Computed values

Task: estimate the r2SCAN result for ScNiRhSi<sub>2</sub> [I-4m2].
Answer: nearest-neighbour Si–Si distance 2.31 angstrom, NN Ni–Si separation 2.32 angstrom, NN Rh–Si separation 2.32 angstrom and NN Sc–Si separation 2.95 angstrom

Q: What does r²SCAN+rVV10 give for K<sub>4</sub>TlBr<sub>5</sub> [I4/m]?
A: The NN K–Br separation is 3.26 angstrom and the NN Tl–Br separation is 3.28 angstrom.

Task: estimate the r2SCAN result for MnRh<sub>3</sub>Ga<sub>4</sub> [P4/mmm].
Answer: NN Rh–Ga separation 2.58 angstrom and NN Mn–Ga separation 2.65 angstrom

Q: What does r²SCAN+U give for ZnCrSF5 [P1]?
A: The NN Cr–F separation is 1.89 angstrom, the nearest-neighbour S–S distance is 1.93 angstrom, the NN Zn–F separation is 1.93 angstrom and the NN S–F separation is 1.95 angstrom.